* Ni3PdCaB (space group P6/mmm), Ga incorporated on the B sublattice (GaB), substituted fraction x = 1/6: vdW-DF3-opt2 (remark: doubtful: it includes the strain energy of another functional's geometry) substitution energy 1.47 eV
* YAg5Al7 (space group C2), Ge substituting for Al (next to 6 Ag, 7 Al and 1 Y), 1 in 14: HSE06 substitution energy 0.33 eV
* AlIn2Zr3 (space group P4/mmm), Tl incorporated on the Al sublattice (TlAl), substituted fraction x = 1/4: PET-OMat-S (machine-learned potential) substitution energy 1.03 eV
* Cu5Au4 (space group I4/mmm), Zn incorporated on the Cu sublattice (ZnCu) (next to 6 Au and 6 Cu), substituted fraction x = 1/15: MACE-MPA-0 (machine-learned potential) substitution energy -0.38 eV